Simulation summary

With transition-state theory on r2SCAN+rVV10, we obtain for the reaction O-H* + Hf(MeCp)2Me(OMe) → O-Hf(MeCp)2(OMe)* + CH4 (Hf(MeCp)2Me(OMe) = methoxo(methyl)bis(methylcyclopentadienyl)hafnium) on TiN(111) terminated by a full O overlayer where the next N plane would sit, with one H per three O (surface cell area 1.62 nm², p = 10 Pa) (remark: this method missed its lab check on sticking probabilities; a lower path may exist) a lg(r_net / s⁻¹) per site, competing pathways excluded, T = 150 °C of -0.3, a lg(r_net / s⁻¹) per site, competing pathways excluded, T = 250 °C of -0.9, a lg(r_net / s⁻¹) per site, competing pathways excluded, T = 350 °C of -1.4 and a lg(r_net / s⁻¹) per site, competing pathways excluded, T = 450 °C of -1.6.

Calculations on the reaction Mo(MeCp)(CO)2(NO) → O* + C8H7MoNO2* (Mo(MeCp)(CO)2(NO) = dicarbonyl(methylcyclopentadienyl)(nitrosyl)molybdenum) at a full inhibitor layer of butanethiol (bound by BuSH → C4H9S* + ½ H2; 6.1 per nm²) on W(110) (clean surface) (surface cell area 1.48 nm², p = 10 Pa) with transition-state theory on optB88-vdW//r2SCAN+rVV10 (remark: not checked against measurements; a structure isn't fully relaxed; from a constrained structure, not a true saddle; the final products' energy is unknown; the inhibitors move aside, over an unknown barrier; with estimated vibrations) yield a lg(r_net / s⁻¹) per site, competing pathways excluded, T = 150 °C of -58.8, a lg(r_net / s⁻¹) per site, competing pathways excluded, T = 250 °C of -48.6 and a lg(r_net / s⁻¹) per site, competing pathways excluded, T = 350 °C of -41.6.